Computed values

Task: estimate the PBEsol (partly with r2SCAN force constants) + T-matrix result for zinc-site zirconium in zincite (OZn) (charge state +2) (remark: not checked against measurements; the defect's scattering is probably a little low; a charged defect's resonance can depend on the cell's size; the change in the bonds probably reaches beyond the atoms calculated).
Answer: first (lowest) phonon-scattering resonance frequency, from phase shifts, whether sharp or broad 1.7 THz